Calculated properties

With r2SCAN + T-matrix and Boltzmann transport, we obtain for a Tl substitutional in Si (charge state -1, free-carrier scattering neglected) (remark: this method missed its lab check on dopants that give free carriers) a 300 K lattice thermal conductivity at a defect density of 1E17 cm-3 of 162 W/m-K, a 300 K lattice thermal conductivity at a defect density of 1E18 cm-3 of 151 W/m-K, a lattice thermal conductivity at 300 K for a defect concentration of 1 × 10¹⁹ cm⁻³ of 121 W/m-K and a κ_ph (T = 300 K, N_def = 1 × 10²⁰ cm⁻³) of 58.2 W/m-K.
Calculations on vacancy-mediated Ta diffusion in MoSi2 (I4/mmm) (substituting for Mo, as a complex with a vacant Mo site) with r²SCAN (remark: a structure wasn't relaxed in its final electronic state) yield a net Bader charge of the Ta atom in the transition state of 0.82 e, a m_Ta at the TS of 0.0 Bohr magnetons, a relaxation volume ΔV_rel at the transition state of 9.7 Å³, a closest Ta-Si contact in the saddle-point configuration of 2.58 Å and a closest Ta-Mo contact in the saddle-point configuration of 3.18 Å.
Calculations on Mo_Ru in a-Ru50Ta50 (arithmetic mean over sites) with RPBE on r2SCAN geometries (remark: the same calculation in r2SCAN missed its lab check; a learned potential made the glass; only 2 sites gave a value; sites were chosen for an easy hop of the host's atom) yield a Q − Q_self for the vacancy hop, with Ru as the self-diffusing atom (barrier difference less binding) of -0.11 eV.
With harmonic transition-state theory on RPBE//rev-vdW-DF2, we obtain for CH3CH2CH2CH3(a) → CH3CH2CH2CH2(a) + H(a) on the Ni(111) facet (remark: the reactant is unbound in this method, so this means little) a log10 of the rate constant of the forward reaction in s⁻¹ at 200 °C of 2.4, a log10 of the rate constant of the forward reaction in s⁻¹ at 300 °C of 4.0 and a log10 of the rate constant of the forward reaction in s⁻¹ at 400 °C of 5.2.
With r²SCAN, we obtain for an O atom (bonded to 3 Ga; 3.57 Å from the defect) at interstitial H (charge -1; as H on metal; nearest metals In at 1.9 Å, In at 2.1 Å, Ga at 3.1 Å, Ga at 3.1 Å and Zn at 3.4 Å) in low-density a-InGaZnO4 model with ρ = 5.24 g·cm⁻³ (remark: not checked against measurements; a learned potential made the glass; usually not the lowest form at this charge; without the cell's charged background, about 0.2 eV higher per unit of positive charge; with the core hole its sign may differ) an initial-state O 1s core-level shift (CLS) from the mean O binding energy in the defect-free film of 0.73 eV and an initial-state O 1s core-level shift (CLS) from the same atom's binding energy in the pristine structure of 0.13 eV.
Calculations on pyridine adsorbed on α-quartz SiO2(0001) with 9.7 geminal silanols per nm² (molecular adsorption, coverage 0.70 nm⁻²) with CCSD(T)-corrected RPA+rSE//r2SCAN+rVV10 (remark: this method missed its lab check) yield an adsorption energy E_ads (negative = exothermic) of -0.57 eV.
Calculations on the gas-phase ion-pair formation e⁻ + Sn(NMe2)3 → Sn(NMe2)2⁺ + NMe2⁻ + e⁻ with ωB97M-V//ωB97X-D3(BJ) (remark: not checked against measurements) yield a minimum energy thermochemically required for the reaction at 0 K of 7.43 eV.
Calculations on CO_ads → C_ads + O_ads on Rh(211) (O precoverage 7.5 nm⁻²) (simulation cell of 1.07 nm² in the surface plane) with RPBE//rev-vdW-DF2 (remark: the layer rearranges into a higher form than its reference, and a lower one may exist; the barrier may be too low, as DFT didn't follow the whole path) yield a barrier height from the adsorbed reactant to the transition state of 3.19 eV, a reverse activation barrier from the separately adsorbed products of 1.63 eV, an apparent activation energy relative to the gas-phase reactant of 1.97 eV and a change in transition-state energy from the clean surface, with both energies relative to the gas of 1.66 eV.